[r2SCAN+rVV10] Sc2Mn3Cd4 [#69]: volume = 19 Å³ per atom
[PET-MAD-S 1.6+D3(BJ) (machine-learned potential)] BeZnTe2 [#26]: volume = 25 Å³ per atom
[r2SCAN] Y2CoSi2 [C2/m]: volume = 19 Å³ per atom
[LDA] AuCu4Ag2In2 [#12]: volume = 15 Å³ per atom